Calculated properties

Crystal, Case, Method, Remark, Result
N2O adsorbed on Ru(0001) precovered with 1.3 dmpd per nm², "1.59 nm² cell, dmpd: 2,4-dimethylpentadienyl", optB88-vdW//rev-vdW-DF2, the same calculation in rev-vdW-DF2 missed its lab check on clean surfaces, adsorption energy (negative if bound) -1.53 eV
"EtSH adsorbed on Si(111), with one Cl on each top Si atom", "coverage 0.87 per nm², intact", HSE06-D3//r2SCAN+rVV10, not checked against measurements, adsorption energy (negative if bound) -0.29 eV
CH3CH(CH3)NCHCHNC(CH2)CH3 on Al/Co-terminated CoAl(110), -, rev-vdW-DF2, this method missed its lab check, "adsorption energy (negative if bound) -3.95 eV; formation energy (against CH4(g), NH3(g) and H2(g)) 5.67 eV"
pyridine adsorbed on a free monolayer of WSe2, "coverage 0.66 per nm², intact", ωB97M-V//r2SCAN+rVV10, not checked against measurements, adsorption energy (negative if bound) -0.57 eV
WF6 adsorbed on Si-CH3-terminated a-SiO2 (4.1 Si-CH3 nm⁻²), "molecular adsorption, coverage 0.69 nm⁻²", r2SCAN+rVV10, "not checked against measurements; one small patch, and a learned potential made the glass", adsorption energy (negative if bound) -0.48 eV
Mo(CO)6(ads) on surface-fluorinated monoclinic-phase ZrO2(-111) with 18.0 F per 100 Å², "molecular adsorption, coverage 0.75 nm⁻²", r2SCAN+rVV10, "not checked against measurements; the surface is metastable, as it has a lower form; a bond of the surface opens", adsorption energy (negative if bound) -0.68 eV
TiCl4 adsorbed on an amorphous Al2O3 surface carrying 7.2 F per nm², "molecular adsorption, coverage 0.90 nm⁻²", r2SCAN+rVV10, "not checked against measurements; partly dissociated, with a bond stretched by over 18%; one small patch, and a learned potential made the glass; the surface is metastable, as it has a lower form; a bond of the surface opens", adsorption energy (negative if bound) -1.62 eV
"RuCp2 adsorbed on chlorinated rutile TiO2(110), with 2.6 terminal Cl and 2.6 bridging Cl per nm²", "molecular adsorption, coverage 0.87 nm⁻²", HSE06-D3//r2SCAN+rVV10, "not checked against measurements; the gap nearly closes, so it's sensitive to the cell and method; depends on the slab's thickness", adsorption energy (negative if bound) -1.06 eV
SiF4 on an otherwise clean W(110) surface, "molecular adsorption, coverage 0.88 nm⁻²", rev-vdW-DF2, "the same calculation in r2SCAN+rVV10 missed its lab check; partly dissociated, with a bond stretched by over 18%; at best metastable, as a reacted form is lower in r2SCAN+rVV10", adsorption energy (negative if bound) -0.73 eV
3-hexyne adsorbed on β-Si3N4(0001) with 6.0 F and 6.0 NH per nm², "molecular adsorption, coverage 0.67 nm⁻²", rev-vdW-DF2//r2SCAN+rVV10, not checked against measurements, adsorption energy (negative if bound) -0.44 eV
"SiH3 adsorbed on fluorinated monoclinic HfO2(-111), with 18.3 F per nm²", "coverage 0.76 per nm², intact", r2SCAN+rVV10, "not checked against measurements; the surface is metastable, as it has a lower form; a bond of the surface opens", adsorption energy (negative if bound) -0.92 eV
"hexafluoroacetylacetone (enol) adsorbed on hydroxylated wurtzite ZnO(10-10), with 3.0 terminal OH, 3.0 bridging OH and 3.0 H2O per nm²", "molecular adsorption, coverage 0.75 nm⁻²", HSE06-D3//r2SCAN+rVV10, "not checked against measurements; at best metastable, as a reacted form is lower in r2SCAN+rVV10", adsorption energy (negative if bound) -0.54 eV
HfBr4 on 4H-SiC(0001) terminated by one OH group per surface Si atom, "molecular adsorption, coverage 1.02 nm⁻²", HSE06-D3//r2SCAN+rVV10, not checked against measurements; an idealized termination, adsorption energy (negative if bound) -1.12 eV
"CO adsorbed on bare TiN(111), ending in Ti", "coverage 1.08 per nm², intact", rev-vdW-DF2, the same calculation in r2SCAN+rVV10 missed its lab check, adsorption energy (negative if bound) -3.27 eV
"HF adsorbed on AlN(10-10), with one F on each top Al and one H on each top N", "coverage 1.08 per nm², intact", rev-vdW-DF2//r2SCAN+rVV10, not checked against measurements, adsorption energy (negative if bound) -0.45 eV
Al(CH3)2F* on Mo(321), -, r2SCAN+rVV10//rev-vdW-DF2, the same calculation in rev-vdW-DF2 missed its lab check, "adsorption energy (negative if bound) -2.83 eV; formation energy (against Al(s), CH4(g), HF(g) and H2(g)) -2.83 eV"
H2 adsorbed on a clean amorphous InGaZnO4 surface, "molecular adsorption, coverage 0.86 nm⁻²", r2SCAN+rVV10, "not checked against measurements; one small patch, and a learned potential made the glass", adsorption energy (negative if bound) -0.23 eV
atomic N adsorbed on bare rutile SnO2(110), coverage 0.78 per nm², rev-vdW-DF2//r2SCAN+rVV10, "not checked against measurements; the gap nearly closes, so it's sensitive to the cell and method; depends on the slab's thickness; at best metastable, as a reacted form is lower in r2SCAN+rVV10", adsorption energy (negative if bound) -2.08 eV; adsorption energy (against half a free N2 molecule) 3.08 eV
SiCl2I2 adsorbed on Si-terminated C54-TiSi2(111), -, optB88-vdW//rev-vdW-DF2, the same calculation in rev-vdW-DF2 missed its lab check, "adsorption energy (negative if bound) -0.69 eV; formation energy (against HCl(g), SiH4(g), HI(g) and H2(g)) -3.64 eV"
CF3COOH on an otherwise clean Cu(111) surface, "molecular adsorption, coverage 1.14 nm⁻²", rev-vdW-DF2, the same calculation in r2SCAN+rVV10 missed its lab check, adsorption energy (negative if bound) -0.42 eV
HCl adsorbed on Si-terminated tetragonal MoSi2(112), -, rev-vdW-DF2, this method missed its lab check, adsorption energy (negative if bound) -0.27 eV
O* on clean Ag(111), coverage of 0.87 × 10¹⁴ cm⁻², r2SCAN+rVV10, this method missed its lab check, adsorption energy (negative if bound) -3.47 eV; adsorption energy (against half a free O2 molecule) -0.64 eV
Sn(NMe2)4 adsorbed on bare β-Ga2O3(010), "molecular adsorption, coverage 0.73 nm⁻²", RPBE-D3//r2SCAN+rVV10, "not checked against measurements; partly dissociated, with a bond stretched by over 18%; the surface is metastable, as it has a lower form", adsorption energy (negative if bound) -3.79 eV
Ni(acac)2 adsorbed on Al/Ni-terminated NiAl(110) precovered with 2.4 CH3 per nm², "1.64 nm² cell, acac: acetylacetonate", RPBE//rev-vdW-DF2, the same calculation in rev-vdW-DF2 missed its lab check on clean surfaces, adsorption energy (negative if bound) 0.38 eV; change in adsorption energy from the clean surface (positive if weaker) 0.32 eV
atomic chlorine on the bare InP(110) surface, coverage of 0.68 × 10¹⁴ cm⁻², HSE06-D3//r2SCAN+rVV10, the same calculation in r2SCAN+rVV10 missed its lab check, adsorption energy (negative if bound) -2.46 eV; adsorption energy (against half a free Cl2 molecule) -1.15 eV
acetone adsorbed on bare monoclinic WO3(001), "coverage 0.92 per nm², intact", r2SCAN+rVV10, -, adsorption energy (negative if bound) -1.40 eV
atomic O adsorbed on bare RuAl(110), coverage 1.00 per nm², RPBE, the same calculation in r2SCAN+rVV10 missed its lab check, adsorption energy (negative if bound) -5.63 eV; adsorption energy (against half a free O2 molecule) -2.73 eV
Rh(acac)3 adsorbed on Rh(111) precovered with 5.7 CO per nm², "1.57 nm² cell, acac: acetylacetonate", RPBE//rev-vdW-DF2, the same calculation in rev-vdW-DF2 missed its lab check on clean surfaces, adsorption energy (negative if bound) 2.77 eV; change in adsorption energy from the clean surface (positive if weaker) 1.22 eV
CH3F adsorbed on δ-Ni2Si(100) (b < a < c setting) with Ni termination, -, RPBE//rev-vdW-DF2, the same calculation in rev-vdW-DF2 missed its lab check, "adsorption energy (negative if bound) -0.01 eV; formation energy (against CH4(g), HF(g) and H2(g)) 1.20 eV"
HF on clean Ge(111)-(2×2) with adatoms and rest atoms, "molecular adsorption, coverage 0.60 nm⁻²", RPBE-D3//r2SCAN+rVV10, the same calculation in r2SCAN+rVV10 missed its lab check, adsorption energy (negative if bound) -0.26 eV
HCHO adsorbed on the Si-terminated NbSi2(10-12) surface, -, optB88-vdW//rev-vdW-DF2, the same calculation in rev-vdW-DF2 missed its lab check; the surface itself rearranges, "adsorption energy (negative if bound) -1.98 eV; formation energy (against CH4(g), H2O(g) and H2(g)) 0.28 eV"
clean Cu2O(111) with adsorbed OH, "molecular adsorption, coverage 0.81 nm⁻²", RPBE-D3//r2SCAN+rVV10, "not checked against measurements; the gap nearly closes, so it's sensitive to the cell and method; distant slab atoms move, so it may depend on the cell's size; the surface is metastable, as it has a lower form", adsorption energy (negative if bound) -2.89 eV